Calculated properties

## V2O5 (Fdd2), neutral missing O atom (Va_O) (site 3 of 3), cell size N_atoms = 28
LDA+U results
total magnetic moment per cell: 2 μB
maximum site-projected spin moment: 1.058 μB